compound & symmetry & case & functional & remark & result \\
\hline
Mg2InCr3S8 & R-3m & - & SCAN+rVV10 & not the ground state & maximum local spin moment 2.981 μB \\
rhombohedral YLaPS & #160 & - & LDA & - & electronic density of states near the Fermi level (within about 0.2 eV) 0.352 states/eV per atom; average electron speed at the Fermi level 6.741 10⁵ m/s \\
wolframite InTaO4 & P2/c & Y substituting for In, 1 in 4 & HSE12s & - & calculated maximum bandgap in the neighbourhood of the Fermi energy 5.684 eV; calculated ε(lowest unoccupied) − ε(highest occupied) 5.684 eV \\
hexagonal InNiLa & #189 & (10$\bar{1}$0) facet, d$_{slab}$ = 19.2 Å & GAM & - & electronic density of states near the Fermi level (within about 0.2 eV) 0.912 states/eV per atom \\
orthorhombic NiWTi$_2$ & #65 & - & r2SCAN & doubtful: the cells may be in different spin or electronic states, so their differences needn't come from the stated change & atomic volume 14.7 A^3/atom \\
tetragonal Ga$_3$ZnCa & #107 & (100) facet, d$_{slab}$ = 6.2 Å & r2SCAN+SOC & - & electron work function 4.00 eV \\
monoclinic Ni$_7$Pt$_2$Mn$_2$ & #12 & - & v2-sregTM & - & net spin moment 1.15 μ_B/atom \\
hexagonal Mn$_3$LaGe$_2$ & #194 & - & r2SCAN & doubtful; without LO-TO splitting & top zone-centre optical mode 257 1/cm \\
MgCd2S3 & Cmc21 & (010) surface, 7.1 Å film & optPBE-vdW & - & EA 4.19 eV \\
VPd3 & Pm-3m & K substituting for V, 1 in 8 & HSE06 & doubtful: it includes the strain energy of another functional's geometry & substitutional energy 2.51 eV \\
(100)-oriented orthorhombic BeHgTe₅Zn₃ surface & No. 44 & 8.5 Å slab & r2SCAN & - & EA 3.64 eV \\
rhombohedral Zn$_3$Be$_2$S$_3$Se$_2$ & #160 & neutral Zn vacancy (V$_\text{Zn}$) (next to 3 S and 1 Se), 70-atom supercell & DD-RSH-CAM & doubtful & cell spin magnetic moment 2 μB \\